Computed values

Within r2SCAN on PBEsol geometries, Ru48Al12C40 with an amorphous structure (quenched from the melt) (remark: some light atoms bonded to each other; a learned potential made the glass) is found to have an approximate Ru contribution to the projected density of states at the Fermi level of 93 %, an approximate Al contribution to the projected density of states at the Fermi level of 1 % and an approximate C contribution to the projected density of states at the Fermi level of 6 %.
Within r2SCAN on PBEsol geometries, argon atoms randomly occupying tungsten lattice sites in cubic W (wolfram) in Im-3m, #229 (concentration of 3.0 per 100 host sites) is found to have an approximate W share of the projected DOS at the Fermi level of 98 % and an approximate Ar share of the projected DOS at the Fermi level of 2 %.
Randomly placed Zr atoms on Ti sites in TiSi2 in Fddd (11.9 per 100 lattice sites, or 36% of the Ti sites) was studied in r2SCAN on PBEsol geometries, where its approximate Ti share of the projected DOS at the Fermi level equals 59 %, its approximate Si share of the projected DOS at the Fermi level equals 21 % and its approximate Zr share of the projected DOS at the Fermi level equals 20 %.
Tungsten atoms randomly occupying copper lattice sites in cubic Cu (copper) in Fm-3m, #225 (concentration of 12.0 per 100 host sites) was studied in r2SCAN on PBEsol geometries, where its approximate Cu share of the projected DOS at the Fermi level equals 62 % and its approximate W share of the projected DOS at the Fermi level equals 38 %.